When the (100) facet of Pt1 Se4 Y5 (space group I4/mmm) (8.0 Å thick) is calculated with DFT (r2SCAN), the computed bandgap energy is 0.00 eV. When the (101) surface of Ti3Fe2Al (space group P4/mmm) (11.1 Å film) is calculated with MS0, the computed bandgap energy is 0.00 eV. We ran DFT (r2SCAN) on the (10-10) facet of Sc1 Ti2 Zn6 (space group P6/mmm) (6.4 Å thick) and found that its computed bandgap energy is 0.00 eV. We ran hybrid DFT (HSE06) on the (110) facet of ordered Mg0.5Hg0.5Se (space group I-42d) (8.5 Å thick) and found that its computed bandgap energy is 2.34 eV. When Ba2 S3 Sr1 (space group P-3m1) is calculated with hybrid DFT (HSE06), the computed bandgap energy is 3.17 eV. We ran SOGGA on B2 Cu2 S2 Se1 Te1 (space group C2) and found that its computed bandgap energy is 1.11 eV. When the (110) facet of Ag2 Ba1 Sb2 (space group P4/nmm) (4.8 Å thick) is calculated with MS0, the computed bandgap energy is 0.00 eV. When Ba1 La1 N5 Ti1 Zr1 (space group I4/mmm) is calculated with DFT (r2SCAN), the computed bandgap energy is 0.00 eV.